Calculated properties

Y2TaNbO8 (space group I-4), 1 + 1 superlattice by HSE06+BSE (remark: doubtful: the result may have an error that comes from the set-up or the analysis) -> E_opt (first bright exciton) 5.203 eV